First-principles data

When gaseous Ru(OH)2F4 is calculated with PBE0-D3(BJ)//ωB97X-D3(BJ) (remark: the singlet is spin-contaminated, so the true gap may be twice this; spin-contaminated), the singlet energy relative to the triplet is 14.2 kJ mol⁻¹.

When Rh(111) with 25% of its top-layer atoms replaced by Ta is calculated with PBEsol (remark: the added element's arrangement is assumed), the workfunction is 5.16 eV.

We ran HSE06 on r²SCAN geometries on an In atom (neighbours O at 1.98, 2.08, 2.10 and 2.10 Å; nearest metal Ga at 3.16 Å; 2.65 Å from the defect) at an O vacancy (charge +1; the missing O was bonded to 2 In and 2 Ga; nearest metals In at 2.0 Å, Ga at 2.1 Å, Ga at 2.3 Å, In at 2.6 Å and Zn at 2.9 Å) in amorphous InGaZnO<sub>4</sub> (a-InGaZnO<sub>4</sub>) (remark: not checked against measurements; a learned potential made the glass; it may ionize in a larger cell; this method's Ga and In couplings were 30 to 70% too small in two measured radicals; the isotropic part lacks core polarization; this form is never the stable one in HSE06) and found that its a<sub>iso</sub>(¹¹⁵In) is 185 MHz, its smallest-magnitude principal value of the ¹¹⁵In hyperfine tensor is 180 MHz, its A<sub>mid</sub>(¹¹⁵In) (hyperfine principal value of intermediate magnitude) is 181 MHz and its ¹¹⁵In HFCC (largest-magnitude principal component) is 196 MHz.

When CH4 adsorbed on hydroxylated monoclinic HfO2(001), with 7.6 bridging OH per nm² (coverage 0.95 per nm², intact) is calculated with RPBE-D3//r²SCAN+rVV10 (remark: not checked against measurements), the electronic adsorption energy ΔE<sub>ads</sub>, exothermic negative is -0.24 eV.

When the reaction BuSH → SBu* + H* (by S-H scission, opening one of the surface's Si-O bonds; BuSH = butanethiol) on amorphous SiO2 with 4.1 F per nm² (1.45 nm² cell, gas at 10 Pa) is calculated with transition-state theory on rev-vdW-DF2//r²SCAN+rVV10 (remark: this method missed its lab check on sticking probabilities; an unconfirmed saddle; one patch of a glass that a learned potential made; the slab has a lower form; with estimated vibrations), the Arrhenius activation energy referenced to the adsorbed state at 250 °C is 1.55 eV, the log10 of the surface reaction rate constant relative to the adsorbed state, k in s⁻¹, T = 250 °C is -2.5, the common logarithm of the rate coefficient for the reverse process (per second) at 250 °C is 2.0 and the log10 of the one-way (forward) rate per site in s⁻¹ at 250 °C, with no reverse reaction is -10.8.

We ran r²SCAN+rVV10//rev-vdW-DF2 on the ligand-elimination step IrH* + H* → Ir* + H<sub>2</sub>* on Ir(111) (remark: the same calculation in rev-vdW-DF2 missed its lab check; probably too high; no saddle, and the path may rise further; the top lies below the separated reactants or products) and found that its proposed-path barrier height with the reactants adsorbed far apart as the zero of energy is 1.23 eV.

We ran r²SCAN+rVV10 on the reaction OH* + BuSH → SBu* + H2O (BuSH = butanethiol) on hydroxylated wz-ZnO(0001) slab with a bridging OH surface density of 5.6 nm⁻² (slab cell with a surface area of 1.08 nm²) (remark: not checked against measurements; the polar slab has an unscreened field) and found that its ΔE<sub>r</sub> for forming the adsorbed products from the non-interacting reactants is -2.04 eV, its ΔE<sub>rxn</sub> (separated reactants → separated products) is -0.77 eV, its reaction energy from the separated reactants to the separated products, with the surface annealed is -0.98 eV and its product desorption energy is 1.27 eV.

When an O atom (bonded to 2 In, 1 Ga and 1 Zn; 2.98 Å from the defect) at an O vacancy (charge +2; the missing O was bonded to 3 In and 1 Zn; nearest metals Zn at 2.1 Å, In at 2.2 Å, In at 2.8 Å, In at 2.9 Å and Ga at 3.1 Å) in amorphous In-Ga-Zn oxide (In:Ga:Zn = 2:1:1) is calculated with LAK on r²SCAN geometries (remark: such values missed their lab check; a learned potential made the glass; includes a lasting rearrangement of the glass), the ¹⁷O quadrupolar coupling constant C_Q is 2.03 MHz.

When an ordered monolayer of the carboxylic acid C9H18O2 (R-COOH → RCOO* + ½ H2, R = octyl) on bare TiN(100) (3.2 molecules per nm², 2 per cell) is calculated with r²SCAN+rVV10 on rev-vdW-DF2 geometries (remark: not checked against measurements), the monolayer formation energy per molecule from the uncoated substrate and the vapor (negative values favorable) is -3.01 eV and the WF of the uncoated surface is 2.79 eV.

We ran transition-state theory on rev-vdW-DF2//r²SCAN+rVV10 on bis(cyclopentadienyl)cobalt adsorbed on bare cobalt(0001) (in-plane cell area 0.84 nm², pressure of the gas 10 Pa) (remark: this method missed its lab check on desorption; crowded by its periodic images; the adsorbed molecule has a nearly broken bond) and found that its lg θ<sub>eq</sub> for molecular adsorption at 250 °C, with no reactions considered is -0.3.

We ran HSE06 on r²SCAN geometries on an In atom (bonded to 5 O and 1 H; to 6 O without the defect; 2.05 Å from the defect) at an O vacancy holding two H (charge +2; as one H on metal and a hydroxyl; the missing O was bonded to 3 In; nearest metals In at 2.0 Å, In at 2.2 Å, In at 2.2 Å, Ga at 3.0 Å and Zn at 3.1 Å) in amorphous In-Ga-Zn oxide (In:Ga:Zn = 4:2:3) (remark: such values missed their lab check, which had only other elements; a learned potential made the glass) and found that its ¹¹⁵In quadrupole coupling C_Q (eQV_zz/h) is -317 MHz.

When the aqueous SiF<sub>3</sub>-H + F⁻ reaction (Si–H scission) (extra explicit waters: 3, etchant: 1 M, mechanism: associative) is calculated with LC-ωPBE-D3(BJ)/SMD//B3LYP-D4 (remark: this method missed its lab check), the ΔG‡(25 °C, largest rise from reactants or any earlier minimum) is 71.2 kJ mol⁻¹ and the base-10 logarithm of the per-bond Eyring rate in s⁻¹ at 25 °C and an etchant concentration of 1 mol L⁻¹ is 0.3.